{"compound": "H2O2/HF-mediated oxidation of the Si-Si bond of SiH(OSiH3)2-SiH3 (cluster model for native silicon oxide) in water", "system": "3 further explicit waters, etchant at 1 mol/L, its parts already together, one-step oxidation", "method": "B3LYP-D4/C-PCM", "remark": "this method missed its lab check", "ΔG at 25 °C from the lower to the upper of the two points defining the ωB97M-V barrier [kJ/mol]": 99.3}
{"compound": "the aqueous cleavage of the Ga-O bond of Ga(OH)2(H2O)-OSi(OH)3 (a cluster model of a silicate of Ga) by H3PO4", "system": "3 further explicit waters, etchant at 1 mol/L, a path on which the metal first binds the new group", "method": "B3LYP-D4/C-PCM", "remark": "this method missed its lab check; the metal has fewer neighbors than in many solids, so may react far more easily than its film; the metal may hold too few waters; ωB97M-V's barriers on metals are below measured ones; forms with a further bridge, which can be much lower, were left out", "ΔG at 25 °C from the lower to the upper of the two points defining the ωB97M-V barrier [kJ/mol]": 21.9}